At the r2SCAN+rVV10 level, the reaction NH3(g) + Cl* → NH2* + HCl(g) (exchange with a surface group; the molecule's H atom bonds to the surface group's Cl atom, and the rest of the molecule stays on the surface) at a surface Al atom on (101̄0) face of AlN, otherwise bare (adsorbate on an adjacent N: H, cell area: 1.23 nm²) (remark: its k-points omit Γ, so the gap may be too wide) shows a highest occupied level of the slab (before the step, relative to vacuum) of -6.09 eV, a lowest unoccupied level of the slab (before the step, relative to vacuum) of -2.77 eV and a highest occupied level of the slab (after the step, with any gaseous product gone, relative to vacuum) of -5.18 eV.